Calculated properties

AmV2O5 in Pmmn; r2SCAN+U; energy of formation -2.77 eV per atom
C₁₈H₁₆CoN₆O₂S₂ in P1̄; r2SCAN+rVV10; energy of formation -0.10 eV per atom
TiNi₂Ir in P4/mmm; r²SCAN; energy of formation -0.59 eV per atom
BaIrAgIn2 in P4/mmm; r²SCAN; energy of formation -0.30 eV per atom
tantalum diselenide in R3̄m; r2SCAN+rVV10; energy of formation -0.91 eV per atom
BaAg₂Ga in P6₃/mmc; r²SCAN; energy of formation -0.27 eV per atom
SrMgSnCl6 in P42nm; r2SCAN+rVV10; energy of formation -2.05 eV per atom
ScHO in F4̄3m; r²SCAN; energy of formation -2.39 eV per atom
K₄Y₃ScSe₈ in R3̄m; r2SCAN+rVV10; energy of formation -2.01 eV per atom
K₂AtBr in R3̄m; r2SCAN+rVV10; energy of formation -1.72 eV per atom
Cs₅AtCl₄ in I4/m; r2SCAN+rVV10; energy of formation -2.13 eV per atom
La₃YN₄ in P2/c; r²SCAN; energy of formation -1.59 eV per atom